Calculated properties

formula	symmetry	case	expt.	method	IP [eV]
In4Sn3O12	P1	(310) surface plane, terminated by SnO3 over In3Sn2O6, from the bulk band edges	-	DFT-r2SCAN	6.86
MnSn4Te5	I4	(100) surface, ending in Sn over Te, from the bulk band edges	-	r2SCAN+rVV10	4.28
C4H4N4O2Zn	P21/c	(10-2) surface plane, terminated by H over O, from the bulk band edges	-	r2SCAN+rVV10	7.40
cinnabar-type HgSe	-	(11-20) surface plane, terminated by Se over 2 Hg, from the bulk band edges	HgSe (F-43m): ionisation energy = 5.8 eV (photoelectric threshold)	r2SCAN+rVV10	5.85
Cd2ZnSe3	Imm2	(132) surface, ending in Se over Cd2ZnSe, from the bulk band edges	-	DFT-HSE06	6.17
Cu3VTeS3	R3m	(10-11) surface, ending in half a plane of Cu over 2 S, from the bulk band edges	-	DFT-r2SCAN	4.48
Cu2CdGeTe2Se2	C2	(11-1) surface plane, terminated by Ge over CdTeSe, from the bulk band edges	-	r2SCAN+rVV10	5.11
BiGaTeO6	P312	(10-10) surface plane, terminated by Ga over 2 O, from the bulk band edges	-	DFT-r2SCAN	6.69
Ba2GeTe2S2	P21/m	(10-1) surface plane, terminated by Ba over Te and 2 S, from the bulk band edges	-	DFT-HSE06	4.43
2H-SrNiO3	-	(11-20) surface plane, terminated by O over SrNiO, from the bulk band edges	-	DFT-HSE06	7.42
Sr3MnSn2O9	P-3m1	(10-10) surface plane, terminated by a half-occupied layer of O over SrMnO, from the bulk band edges	-	DFT-HSE06	6.99
Cu2CdSiS4	I-42m	(103) surface plane, terminated by S over Si, from the bulk band edges	-	DFT-r2SCAN	5.43